{"formula": "Ga2SiO5", "sg": "#63", "xc": "r2SCAN+D3(BJ)", "calculated band gap [eV]": 4.02}
{"formula": "HgAg2SiTe4", "sg": "#121", "xc": "PET-OMat-S+D3(BJ) (machine-learned potential)", "remark": "without LO-TO splitting", "maximum zone-center phonon frequency (no LO-TO splitting) [1/cm]": 343}
{"formula": "CdCu2SiSe4", "sg": "#121", "xc": "LDA", "formation energy from the elements [eV/atom]": -0.36}
{"formula": "CoPt2Sn", "sg": "#123", "case": "on the lattice of RhPt2Sn", "xc": "r²SCAN", "average nearest-neighbor distance ⟨dNN⟩ [Å]": 2.793, "avg. NN distance at the Co site (12 neighbors) [Å]": 2.820}
{"formula": "SrAg5", "sg": "P6/mmm", "case": "-3% biaxial strain in the (11-20) plane", "xc": "CHGNet 0.3.0 (machine-learned potential)", "ΔE vs. the undeformed cell [meV per atom]": 9.777, "mean in-plane stress (negative in compression) [GPa]": -2.461}
{"formula": "NaSnAs", "sg": "#156", "xc": "MS2", "formation energy from the elements [eV/atom]": -0.34}
{"formula": "InAl3As2Sb2", "sg": "R3m", "xc": "r²SCAN", "remark": "without LO-TO splitting", "maximum zone-center phonon frequency (no LO-TO splitting) [1/cm]": 363}
{"formula": "RbBrF2", "sg": "#166", "case": "-0.75% biaxial strain in the (0001) plane", "xc": "vdW-DF-cx", "V/N [A^3/atom]": 25.8}